First-principles data

Rh in No. 225, substitutional Y on the Rh site at the (111) intrinsic stacking fault
functional: r²SCAN
Q_Bader(Y), site nearest the fault plane: 1.58 e
distance between yttrium and its closest atom, for Y on the site nearest the fault plane: 2.752 Å
Bader charge of Y far from the fault: 1.58 e
dNN(Y) far from the fault: 2.745 Å
relaxation volume far from the fault: 9.4 Å³

amorphous InGaZnO4 of low density (5.24 g/cm³), In atom (neighbours O at 2.10, 2.14, 2.16, 2.21, 2.32 and 2.33 Å; nearest metal In at 3.09 Å; 4.49 Å from the defect) at an O vacancy holding two H (charge +1; as two H on metals; the missing O was bonded to 2 In and 2 Zn; nearest metals In at 2.0 Å, In at 2.2 Å, Zn at 2.2 Å, Zn at 2.3 Å and Ga at 3.4 Å)
functional: HSE06 on r2SCAN geometries
remark: a learned potential made the glass; this method's Ga and In couplings were 30 to 70% too small in two measured radicals; the isotropic part lacks core polarization; this form is never the stable one in HSE06
A_iso(¹¹⁵In): -53.7 MHz
A_min(¹¹⁵In) (hyperfine principal value of smallest magnitude): -46.1 MHz
principal value of A(¹¹⁵In) with the second-largest magnitude: -56.9 MHz
principal ¹¹⁵In hyperfine coupling constant of greatest magnitude: -58.1 MHz